First-principles data

hybrid DFT (HSE06) run on n = 2 Ruddlesden–Popper Sr₃Ti₂O₇, Mo_{Sr} (12-fold site), doped with 16.7% molybdenum (remark: doubtful: two programs disagree under PBEsol) finished: largest local spin magnetic moment μ_spin = 1.598 μB
MS0 run on Mg₃Hf₂TiN₆, film, in (100) orientation,, slab thickness of about 13 Å, indexed in the ordered cell, Mg atoms nearest the surface replaced with Zn finished: valence band maximum below the vacuum level = 4.2 eV
optB88-vdW run on SiGe (space group #187), Va_{Ge}⁰ (site 2 of 3), 36-atom simulation cell (remark: doubtful: the moment doesn't fit the electron count, so bands are partly filled on this k-mesh) finished: total spin magnetic moment of the cell = 0.749 μB, largest local spin magnetic moment μ_spin = 0.134 μB
r²SCAN+rVV10 run on HfPt₆Cu (space group #123), Mn_{Cu}, substituted fraction x = 1/4 (remark: doubtful) finished: total spin magnetic moment of the cell = 4.349 μB